When gaseous Mn(OH)(acac)⁺ (quintet, cation of: (acetylacetonato)(hydroxo)manganese) is calculated with ωB97X-D3(BJ), the Hirshfeld charge on Mn is 0.79 e, the total Hirshfeld charge on the hydroxido ligand is -0.08 e, the acac ligand charge (Hirshfeld) is 0.30 e, the Hirshfeld ρ_s(Mn) is 3.77, the Hirshfeld spin density on the hydroxide ligand is 0.11 and the Hirshfeld spin (n_α − n_β) on the acetylacetonato ligand is 0.12.